crystal & symmetry & case & theory & remark & result \\
\hline
beta-Ga2O3 & C2/m, No. 12 & Ga vacancy, Ga site type: 4 × O at mean 1.84 Å, spin polarization 1 μB at q = -2 and 0 μB at q = -3, metastable minimum used for q = -2 & DD-r²SCAN & one charge is never the lowest (negative U) & mass-weighted lattice relaxation ΔQ between the -2 and -3 charge states 3.04 amu^½ Å; maximum atomic displacement between charge states -2 and -3 0.20 Å \\
amorphous SiO2 on amorphous InGaZnO4 (model 2) & - & In atom (bonded to 5 O at 2.06 to 2.25 Å; 2.7 Å from the defect's centre; 0.3 Å into the amorphous InGaZnO4 from the interface) at an O vacancy with added H (charge +3; 0.4 Å into the amorphous InGaZnO4 from the interface) in a stack & r²SCAN ΔSCF on HSE06 geometries & atoms' shifts narrowly missed their lab check; one small model of the interface; includes a wider rearrangement of the stack; atoms move off their sites; the passivant doesn't stay bonded at the defect; a final state kept from drawing electrons into an empty level & In 3d core-level shift relative to the same atom in the defect-free structure 1.38 eV \\
gas-phase dissociative ionization e⁻ + ReO(OMe) → ReO⁺ + OCH3 + 2 e⁻ & - & - & B2GP-PLYP-D3(BJ)//ωB97X-D3(BJ) & not checked against measurements; a ground state's spin is unsure & thermochemical reaction threshold ΔE(0 K) 13.54 eV \\
ZnO & - & Co-on-Zn substitution, charge +1, spin 2, about Cs symmetry, nucleus: O with 1 Co at 1.89 Å and 3 Zn at 2.02 to 2.03 Å, 1.89 Å from the atom with the most spin, mean of 3 alike & HSE06 & the sign means little, as η is near 1 & ¹⁷O quadrupole coupling constant 1.21 MHz; quadrupole asymmetry parameter 0.98 \\
Al(OH)2(H2O)-OSi(OH)3 (solvent: water) & - & reactant state, dash marks the bond to be attacked & ωB97M-V/SMD//B3LYP-D4 & - & Al–O(leaving group) Wiberg bond index 0.56; q_IAO(central Al) 1.58 e; IAO charge on the leaving O -1.08 e; E_HOMO -10.998 eV; lowest unoccupied MO energy (orbital may be spatially diffuse) 0.437 eV \\
interstitial boron at the coincidence boundary between RuAl(110) and the N-terminated TiN(111) surface & - & lowest-energy site, one solute atom per 1.64 nm², 13:21 surface unit cell match, twist angle 11.3°, TiN strain 1.7% and -1.2% & r²SCAN & an idealized interface, with no sites tried inside the TiN & shortest B–N interatomic distance involving the solute 1.54 Å; Bader charge of solute B 1.62 e; Voronoi cell volume of the B solute 6.7 Å³ \\
O-site N in amorphous In-Zn mixed oxide ([In]:[Zn] = 1:3) & - & O site, d(O–Zn) = 1.97, 1.99, 2.06 Å and d(O–In) = 2.22 Å in the defect-free cell & HSE06 & a learned potential made the glass; not checked against measurements, and a related check on crystals missed; one site in one model & (+/-) defect level above the top of the valence band 1.39 eV \\
interstitial H in amorphous InGaZnO4 (cooled at 270 K/ps) & - & - & HSE06 & a learned potential made the glass; not checked against measurements; the RPA puts such levels lower in energy & site-to-site spread (1σ) in the (+1/-1) defect level with only the hydride included in charge state -1 0.19 eV \\
hexagonal Ti5Si3 & P63/mcm, No. 193 & Ti antisite on the Si site & RPBE + dilute-defect thermodynamics & not checked against measurements & effective formation energy at 300 °C in the stoichiometric crystal 1.46 eV; effective formation energy at 300 °C with 0.2 at.% excess Si 3.81 eV; effective formation energy at 300 °C with 0.2 at.% excess Ti 0.00 eV \\
gas-phase reaction Ti(NMe2)3(NiPr2) → Ti(NHiPr)(NMe2)3 + propene & - & - & PBE0-D3(BJ) & not checked against measurements & enthalpy of activation at 298 K (one step) 272.6 kJ/mol; STS − S_reactants at 298 K and 1 bar, single step -7 J/(mol K) \\
cubic KB6 & Pm-3m, No. 221 & relaxed using the r2SCAN functional & PBEsol + Boltzmann transport with a constant relaxation time & the same calculation in r2SCAN missed its lab check on Hall coefficients for a constant mean free path & ordinary low-field Hall coefficient RH at 295 K (negative for electrons) 3.08 ×10⁻¹⁰ m³/C \\
zinc-blende SiC & - & Mg-on-C substitution, charge state +4, off-site Mg (interstitial–vacancy-like), free-carrier scattering neglected, defect concentration 1×10²⁰ cm⁻³ & r²SCAN + T-matrix and Boltzmann transport & this method missed its lab check on dopants that give free carriers; may not be converged in the phonon mesh & LTC at 300 K with the defect modelled solely by its mass difference ΔM 452 W/mK \\
otherwise adsorbate-free Si(001)-2×1 at +3.0% in-plane strain & - & reaction PH2* → PH* + H* (decomposition of an adsorbed fragment; the group's H moves to a surface Si atom that is two bonds from its site, and its P atom bonds to a surface Si atom that is two bonds from its site) at the two atoms of one dimer (Si-PH2 and Si-H), lateral cell area of 2.51 nm² & rev-vdW-DF2//r²SCAN+rVV10 & r2SCAN+rVV10 missed its lab check on barriers; a bare dimer is flat rather than buckled in some state; a spin crossing wasn't calculated; a structure isn't fully relaxed; its electronic state is in doubt; on this stretched face a flat dimer may be lower & reverse activation barrier Ea(rev) 1.22 eV \\
gaseous WOCl4(NCMe)⁻ & - & doublet, in loosely held pieces, anion of: (acetonitrile)tetrachlorooxotungsten & ωB97X-D3(BJ) & - & distance between the tungsten and oxygen atoms 1.671 Å; shortest tungsten–chlorine distance 2.354 Å; distance between the tungsten and nitrogen atoms 6.280 Å \\
reaction of [Fe(H2O)6]³⁺ with C2H2N3⁻ in water to give [Fe(C2H3N3)(OH)(H2O)4]²⁺ and H2O & - & ligand, in any protonation state: 1,2,3-triazole & ωB97M-V/SMD//B3LYP-D4 with 12 explicit outer waters & this method missed its lab check; the method's mean absolute error on like measurements is 1.8 log units & log₁₀ K_bind (25 °C) 6.7; ΔG° of reaction at 25 °C -38.5 kJ/mol \\
clean p(2×2)-reconstructed Si0.5Ge0.5(100) surface with asymmetric dimers & - & C atom (in C4H10Al; bonded to 2 H, C and Al; one of 2 alike) of reacted AlEt3 (split into C4H10Al (on Ge) and C2H5 (on Si)), surface coverage 0.82 nm⁻² & r²SCAN ΔSCF on r²SCAN+rVV10 geometries & not checked against measurements; one random arrangement of the alloy; other products may be lower & ΔBE(C 1s) vs. C bonded to 2 H, C and Al in AlEt3(g) -0.83 eV; initial-state part of the C 1s shift (relative to C bonded to 2 H, C and Al in gaseous AlEt3) 0.89 eV; final-state (screening) part of the C 1s shift (relative to C bonded to 2 H, C and Al in gaseous AlEt3) -1.72 eV \\
gaseous MnCl(CO)5 & - & - & PBE0-D3(BJ) & - & distance from the central Mn to the ligand Cl atom 2.352 Å; smallest Mn-C interatomic distance, central atom to ligand 1.799 Å; longest manganese-carbon distance from centre to ligand 1.858 Å; partial charge on the central Mn from IAO population analysis 0.48 e; Bader charge of the central Mn atom 1.06 e \\
amorphous W2N with one W atom replaced by Ir & - & mean value over the sites sampled & r²SCAN & not checked against measurements; a learned potential made the glass; some hops differ from the host atom's; sites were chosen for an easy hop of the host's atom & dopant–vacancy pair binding energy, adjacent W vacancy, positive if attractive 0.01 eV \\
the gas-phase dissociative electron attachment e⁻ + AlHMe2 → AlMe2 + H⁻ & - & - & r²SCAN-D4//ωB97X-D3(BJ) & not checked against measurements & thermochemical reaction threshold ΔE(0 K) 2.77 eV \\
Nb & Im-3m & free-standing 1.15 nm thick (111) film, 12 atomic layers, 300 K, current along [1-21] & PBEsol on rescaled r²SCAN geometries & not checked against measurements; functionals differ widely on its moments & Sharvin conductance per unit width 8.01 G₀/nm; Sharvin conductance per unit area 0.545 ×10¹⁵ S/m²; area-normalized ballistic conductance relative to bulk 0.283; conductivity ratio σ/σ_bulk assuming equal, constant relaxation times 0.109 \\
fourth transition state in the aqueous cleavage of the Si-O bond of Si(OH)3-OH by water & - & 3 further explicit waters, in pure water, associative path; at this point: Si-O breaks & ωB97M-V/SMD//B3LYP-D4 & - & Si–O(leaving group) Wiberg bond index 0.25; q_IAO(central Si) 1.90 e; IAO charge on the leaving O -0.73 e \\
one NO molecule on suspended single-layer h-BN with a tetravacancy (one N plus its three neighbors) whose 6 edge atoms are substituted with O & - & - & transition-state theory on rev-vdW-DF2 on r²SCAN+rVV10 geometries & not checked against measurements; a lower site may be missing; rough, by a factor of ten or more; no tunnelling & log10 of the through-sheet barrier-crossing rate (s⁻¹ per pore, from the gas phase at 1 bar, 25 °C) -6.4; log10 of the through-sheet barrier-crossing rate (s⁻¹ per pore, from the gas phase at 1 bar, 400 °C) -0.2 \\
halite-type Ga0.75Sc0.25N with aluminum replacing 25% of the host cations & - & relaxed lattice parameters and positions (zero stress), one Ga24Sc12Al12N48 SQS, no configurational averaging & r²SCAN+rVV10 & - & Ga effective coordination number 5.9; mean bond length around Ga 2.114 Å; Sc effective coordination number 5.9; mean bond length around Sc 2.179 Å; Al effective coordination number 5.9; mean bond length around Al 2.075 Å \\
isolated neutral Zn–Se atom pair & - & lowest state identified, spin-unrestricted SCF & scalar-relativistic r²SCAN & - & expectation value of the total spin-squared operator S² at r = 0.6 Å 0.00; expectation value of the total spin-squared operator S² at r = 0.7 Å 2.01; expectation value of the total spin-squared operator S² at r = 0.8 Å 0.00; expectation value of the total spin-squared operator S² at r = 0.9 Å 0.00; expectation value of the total spin-squared operator S² at r = 1 Å 0.00; expectation value of the total spin-squared operator S² at r = 1.1 Å 0.00 \\